DFT results

BaMg2P2 (P-3m1, #164) was studied in r²SCAN0, where its calculated Eg^dir equals 3.36 eV, its density equals 3.30 g/cc and its energy relative to the most stable decomposition products equals -118 meV atom⁻¹.
Within r²SCAN+rVV10, In2BiSe (P-3m1, #164) is found to have a net spin moment of 0.00 μB per atom.
Within r2SCAN, K2C3O3N3H (Cmcm) is found to have a net spin moment of 0.00 μB per atom.
MnRhBi3 (Cmmm, #65) was studied in r2SCAN, where its shear modulus G equals 10 GPa and its tensile modulus equals 28 GPa.
Within HSE06, α-AlF3 (R-3c) is found to have a calculated Eg^dir of 10.52 eV. In experiments on it, the band gap is 11.0 eV (approximate value).
hexagonal Ni3N was studied in r2SCAN, where its bulk modulus K equals 222 GPa.
BaCdOSe (P6_3mc, #186) was studied in r2SCAN, where its density equals 5.62 g/cc, its energy relative to the most stable decomposition products equals -56 meV atom⁻¹ and its cohesive energy Ec equals 4.00 eV/atom.
Ba2O(OH)2 (R-3m, #166) was studied in r2SCAN, where its shear modulus G equals 9 GPa and its tensile modulus equals 24 GPa.
The (170) surface of Zr2CuGeSi3 (Cmcm, #63) was studied in r2SCAN, where its work function Φ equals 4.32 eV.
γ-CuTi-type TiAg was studied in r2SCAN, where its net spin moment equals 0.00 μB per atom.
Ga4SnSb2Te (I-42m) was studied in r²SCAN+rVV10, where its average volume per atom equals 28.9 Å^3/atom.
Ag2BeSiS4 (I-4, #82) was studied in AFQMC on cohesion (with the RPA's size correction), where its cohesive energy from auxiliary-field quantum Monte Carlo equals 3.972 eV/atom and its correlation share of E_coh equals 40 %.
Within r²SCAN+rVV10, SnGeTe2 (R-3m, #166) is found to have a first-step mass loss due to Te release of 28.6 %.
Within r²SCAN+rVV10, anti-K2NiF4-type K4OBr2 is found to have a net spin moment of 0.00 μB per atom.
Within r2SCAN, Ti3Mn2In (P4/mmm) is found to have a shear modulus G of 74 GPa and a tensile modulus of 191 GPa.
Within r2SCAN, the (211) surface of double perovskite Ba2InSbO6 is found to have a surface energy per unit area of 1.44 J m⁻².